r2SCAN run on CaGa4 (space group #12), (010)-oriented surface, 12.1 Å film finished: mean distance to the nearest neighbour = 2.619 Å, distance between the film's outermost nuclei = 11.65 Å, shortest distance between two atoms = 2.411 Å
r2SCAN run on MgNb2S4 (space group #58), (100)-oriented surface, 14.3 Å film finished: mean distance to the nearest neighbour = 2.465 Å, distance between the film's outermost nuclei = 13.71 Å, shortest distance between two atoms = 2.412 Å
HSE06 run on Li2TiN2 (space group P-3m1), (11-20) surface, 4.6 Å film finished: mean distance to the nearest neighbour = 1.963 Å, distance between the film's outermost nuclei = 3.657 Å, shortest distance between two atoms = 1.934 Å
r2SCAN run on K2PtAs2 (space group #63), (100)-oriented surface, 12.6 Å film finished: mean distance to the nearest neighbour = 2.775 Å, distance between the film's outermost nuclei = 11.51 Å, shortest distance between two atoms = 2.441 Å
PBEsol run on InAu2Sb (space group Pmmn), (100) surface, 4.4 Å film finished: mean distance to the nearest neighbour = 2.759 Å, distance between the film's outermost nuclei = 3.822 Å, shortest distance between two atoms = 2.754 Å
r2SCAN run on Sc4Ru3Fe (space group #139), (100)-oriented surface, 8.9 Å film finished: mean distance to the nearest neighbour = 2.654 Å, distance between the film's outermost nuclei = 6.994 Å, shortest distance between two atoms = 2.590 Å
r2SCAN run on Ti2GaN (space group #194), (10-10)-oriented surface, 12.9 Å film finished: mean distance to the nearest neighbour = 2.220 Å, distance between the film's outermost nuclei = 11.92 Å, shortest distance between two atoms = 2.009 Å
r2SCAN run on Ni2B (space group #62), (001)-oriented surface, 6.2 Å film finished: mean distance to the nearest neighbour = 2.012 Å, distance between the film's outermost nuclei = 4.990 Å, shortest distance between two atoms = 1.992 Å
r2SCAN run on Pd4Te (space group #114), (110)-oriented surface, 7.6 Å film finished: mean distance to the nearest neighbour = 2.588 Å, distance between the film's outermost nuclei = 6.466 Å, shortest distance between two atoms = 2.536 Å
r2SCAN run on Pd5Au2Te (space group #139), (100)-oriented surface, 6.1 Å film finished: mean distance to the nearest neighbour = 2.732 Å, distance between the film's outermost nuclei = 4.255 Å, shortest distance between two atoms = 2.673 Å
HSE06 run on ordered GeSe0.5Te0.5 (space group #160), (11-20)-oriented surface, 4.1 Å film finished: mean distance to the nearest neighbour = 2.621 Å, distance between the film's outermost nuclei = 2.011 Å, shortest distance between two atoms = 2.552 Å
r2SCAN run on RhCo2Ni (space group #139), (100)-oriented surface, 5.4 Å film finished: mean distance to the nearest neighbour = 2.509 Å, distance between the film's outermost nuclei = 3.648 Å, shortest distance between two atoms = 2.494 Å